Calculated properties

crystal; symmetry; case; method; relative DMFT spectral weight of the magnetic ions at the poorer gap edge (taken as 0 for no gap or a gap set by a wide band) [%]
Fe1 Mn6 N2 Zn1; P4/mmm; double counting: fixed, kelvin: 600; r2SCAN+DMFT at 600 K with a fixed double counting; 0.00
Zn3MnFe8O16; P-4m2; -; PBEsol+DMFT at 600 K; 44